DFT results

Zr$_2$ZnN (No. 194), neutral vacancy on the Zn sublattice, 32 atoms per supercell, pure elements as reference by DFT-r2SCAN -> ΔE$_f$ 2.20 eV
AgCd$_2$AlTe$_4$ (No. 121), Sb incorporated on the Te sublattice, 1 in every 16 substituted by PET-OMat-S (machine-learned potential) -> substitution energy 1.23 eV